orthorhombic Ge2 O8 Ti1 Zr1 (Immm) (5 GPa) was studied in rigid-ion Morse (force field), where its volume per atom equals 10.3 Å³ per atom.
orthorhombic O4 Ru1 V1 (Cmmm) was studied in HSE06 (remark: doubtful: the cells may be in different spin or electronic states, so their differences needn't come from the stated change), where its lowest zone-center optical phonon frequency (negative if imaginary) equals -315.6 1/cm.